compound  symmetry  method  volume [Å³ per atom]
In$_{3}$Ta$_{3}$O$_{12}$B$_{2}$  P31m  r²SCAN  13.4